{"compound": "Σ99 (557)[1-10] symmetric tilt grain boundary in diamond-cubic Ge", "method": "DFT (r2SCAN)", "remark": "a lower structure may exist; may depend on the cell's size", "radius of the largest interstitial hole, to the nearest nucleus [angstrom]": 3.00}
{"compound": "coherent epitaxial Pt film on V(100)", "method": "r2SCAN+rVV10", "ε∥ vs. own fcc (100) (+ tensile, − compressive) [%]": 7.2, "in-plane misfit strain with respect to bcc (100) of the same atomic volume (positive in tension) [%]": -4.5}
{"compound": "H_i in low-density a-InGaZnO4 (ρ = 5.53 g/cm³)", "system": "averaged over sites", "method": "HSE06 (relaxed in HSE06)", "remark": "a learned potential made the glass; not checked against measurements", "lowest single-hop barrier, charge +1, proton hopping to another O [eV]": 0.68}
{"compound": "the reaction CH3C(C)C(C)CH2* → CH2C(C)C(C)CH2* + H* on Ru(10-15)", "method": "rev-vdW-DF2", "r(C···H) of the scissile bond in the transition structure [angstrom]": 1.55, "magnitude of the imaginary vibrational wavenumber at the saddle point, slab kept rigid [cm⁻¹]": 911, "net Bader charge of the adsorbate at the transition state [e]": -1.30, "ZPE correction to the forward barrier [eV]": -0.17}